Calculated properties

When BeZn2MgO4 (space group #121) is calculated with r2SCAN meta-GGA, the electrons per atom (filled shells, Zn 3d) is 9.9, the band centre from the valence band top (filled shells, Zn 3d) is -4.40 eV, the electrons per atom (filled shells, O 2p) is 5.3 and the band centre from the valence band top (filled shells, O 2p) is -2.62 eV. We ran r²SCAN+SOC on SnZnNa2O4 (space group #10) and found that its valence spin splitting is 0.00 meV, its valence spin splitting coefficient α is 0.00 eV Å, its conduction spin splitting is 0.00 meV and its conduction spin splitting coefficient α is 0.00 eV Å. We ran r²SCAN+rVV10 shifted to the HSE06 gap on Rb2CaCdCl6 (space group Fm-3m) and found that its refractive index at long wavelengths is 1.67, its electronic permittivity is 2.80, its refractive index at 589 nm is 1.70, its Abbe number is 44, its onset of direct absorption at 1 per μm is 6.04 eV and its theoretical onset above band gap is 0.36 eV. When Bi2SeS2 (space group Immm) is calculated with r²SCAN+rVV10, the field gradient Vzz (S) is 4.56 ×10²¹ V/m², the field gradient's asymmetry (S) is 0.33, the quadrupole coupling size (S) is 7.65 MHz and the highest NQR line (S) is 3.89 MHz. When AuPtPd (space group #156) is calculated with r2SCAN meta-GGA, the magnetisation is 0.094 T and the spin polarisation at Fermi level is -37 %. We ran r2SCAN meta-GGA on Al2WTa (space group #6) and found that its field gradient Vzz (Ta) is 14.8 ×10²¹ V/m², its field gradient's asymmetry (Ta) is 0.81, its quadrupole coupling size (Ta) is 1132 MHz, its highest NQR line (Ta) is 226 MHz, its field gradient Vzz (W) is 17.6 ×10²¹ V/m² and its field gradient's asymmetry (W) is 0.89. When Zn4MoTi (space group #216) is calculated with r2SCAN meta-GGA, the absorption of a small sphere in water (400 to 700 nm) is 12 μm²/μm³ and the absorption of a small sphere in water (700 to 1350 nm) is 4.3 μm²/μm³. We ran r²SCAN+U on FeSr3NaO6 (space group #167) and found that its electron mass (in the ab plane) is 5.8 m_e and its electron mass (along c) is 5.4 m_e. When Pu3ScK4S8 (space group #166) is calculated with r²SCAN+rVV10, the mean Bader charge (K) is 0.80 e, the mean Bader charge (Sc) is 1.90 e, the mean Bader charge (Pu) is 1.81 e and the mean Bader charge (S) is -1.32 e. We ran r²SCAN+rVV10 shifted to the HSE06 gap on C14H20N6NiS4 (space group #2) and found that its refractive index at long wavelengths is 1.90, its electronic permittivity is 3.60, its refractive index at 589 nm is 2.06, its birefringence at long wavelengths is 0.492, its birefringence at 589 nm is 0.719 and its onset of direct absorption at 1 per μm is 2.38 eV. We ran r2SCAN meta-GGA on GaMn4V (space group #12) and found that its quadrupole coupling size (Ga) is 15.9 MHz and its highest NQR line (Ga) is 8.08 MHz. When NaHF2 (space group #166) is calculated with r2SCAN meta-GGA, the bulk modulus is 38 GPa. We ran r2SCAN meta-GGA on Yb2Pb (space group P63/mmc) and found that its absorption of a small sphere in water (400 to 700 nm) is 15 μm²/μm³ and its absorption of a small sphere in water (700 to 1350 nm) is 5.2 μm²/μm³. When PdIrSi (space group #62) is calculated with r2SCAN meta-GGA, the states at Fermi level with spin-orbit coupling is 0.52 per eV per atom. When InAlCrF6 (space group C2) is calculated with r²SCAN+U, the shear modulus is 12.4 GPa, the Young's modulus is 33.3 GPa, the Poisson ratio is 0.34, the density is 3.54 g/cm³, the hydrostatic bulk modulus is 31.7 GPa and the universal anisotropy index is 0.97. When PdNiLa2 (space group #11) is calculated with r2SCAN meta-GGA, the shear modulus is 14.1 GPa, the Young's modulus is 39.4 GPa, the Poisson ratio is 0.40, the density is 7.60 g/cm³, the hydrostatic bulk modulus is 64.5 GPa and the universal anisotropy index is 1.3. We ran r²SCAN+U on FeMgSiO4 olivine and found that its mean electron mass is 0.55 m_e. When Sn4Ni15Hf (space group #123) is calculated with r2SCAN meta-GGA, the colour CIELAB (L*) is 83, the colour CIELAB (a*) is 1, the colour CIELAB (b*) is 13 and the colour CIELAB (C*) is 13. When BiCuSrSb (space group #129) is calculated with r²SCAN+rVV10, the electrons per atom (filled shells, Sb 5s) is 1.7, the band centre from the Fermi level (filled shells, Sb 5s) is -9.45 eV, the electrons per atom (filled shells, Sb 5p) is 4.3 and the band centre from the Fermi level (filled shells, Sb 5p) is -2.63 eV. When BiInAg6 (space group #25) is calculated with r2SCAN meta-GGA, the quadrupole coupling size (Bi) is 111 MHz and the highest NQR line (Bi) is 18.4 MHz. When NpNaF5 (space group #15) is calculated with r2SCAN meta-GGA, the electron density of states mass is 17 m_e, the effective density of conduction states at 300 K is 1.7e+21 per cm³, the distance to the next conduction band of its spin is 0.00 eV, the distance to the conduction bottom of the other spin is 0.30 eV, the hole density of states mass is 28 m_e and the effective density of valence states at 300 K is 3.6e+21 per cm³. When Cr6GaAl (space group Pm-3) is calculated with r2SCAN meta-GGA, the volume is 14.4 Å³/atom. We ran r2SCAN meta-GGA on ZnIn2Ga2 (space group P4/mbm) and found that its electrons per atom (filled shells, Ga 4s) is 1.3, its band centre from the Fermi level (filled shells, Ga 4s) is -5.78 eV, its electrons per atom (filled shells, Ga 4p) is 2.2 and its band centre from the Fermi level (filled shells, Ga 4p) is -3.67 eV. We ran r²SCAN+rVV10 on NiTaS3 (space group #11) and found that its reflectance (450 nm) is 35 %, its reflectance (550 nm) is 37 %, its reflectance (633 nm) is 35 % and its reflectance (650 nm) is 35 %.